Computed values

Al₂Ga₂NP₃ (Pm, No. 6), Al-site Si (Si_Al) (site 1 of 4), 1 of 8 replaced by r2SCAN meta-GGA -> energy of substitution 1.2 eV
rhombohedral BaBiO3, Al-for-Bi substitution (site 1 of 2), 1 out of 8 by DFT (PBEsol) -> energy of substitution -3.3 eV
RuCu3Al6 (P3m1), Fe substituting for Al (site 3 of 6), 1 in 24 by DFT (PBEsol) -> energy of substitution 1.7 eV
CoCuNiO₄ (Imma, No. 74), O-site Cl (Cl_O) (next to 1 Co, 1 Cu and 2 Ni), 1 of 16 replaced by HSE06 hybrid DFT (remark: doubtful: it includes the strain energy of another functional's geometry) -> energy of substitution -1.4 eV
Ir₂PdZr (P4/mmm, No. 123), Zr-site Sc (Sc_Zr), 1 of 8 replaced by HSE06 hybrid DFT -> energy of substitution 0.4 eV
Ag₂Al₂Sr (Cmme, No. 67), Al-site Cd (Cd_Al) (4-fold site), 1 of 12 replaced by HSE06 hybrid DFT -> energy of substitution 0.0 eV
D019 Fe₃Ga (P6₃/mmc, No. 194), Fe-site Pd (Pd_Fe), 1 of 18 replaced by DFT (PBEsol) -> energy of substitution -0.1 eV
Ti4VGa3 (I4/mmm), Sn substituting for Ga (8-fold site), 1 in 12 by DFT (PBEsol) -> energy of substitution 0.4 eV
ZrSi2 (C2/c), In substituting for Zr, 1 in 10 by PET-OMAD-S (machine-learned potential) -> energy of substitution 4.7 eV
InN₂Zr₃ (P6₃/mmc, No. 194), N-site P (P_N), 1 of 12 replaced by DFT (PBEsol) -> energy of substitution 2.2 eV
ordered In₀.₇₅Ga₀.₂₅As (Pm, No. 6), As-site Sn (Sn_As) (site 4 of 4), 1 of 16 replaced by DFT (PBEsol) -> energy of substitution 1.3 eV
Al₁₃Co₄ (Pnnm, No. 58), Al-site Ga (Ga_Al) (site 8 of 15), 1 of 78 replaced by DFT-LDA (remark: doubtful: it includes the strain energy of another functional's geometry) -> energy of substitution 0.3 eV